Formula & Space group & Method & Remark & Result \\
\hline
orthorhombic Ag2 Ga1 Mn1 Se4 & No. 42 & SevenNet-0 (machine-learned potential) & - & energy relative to the ordered I-4 structure 9.055 meV per atom \\
trigonal Cd2 Se5 Sn4 Te1 & No. 156 & HSE06 hybrid DFT & doubtful & calculated electronic band gap 0.31 eV \\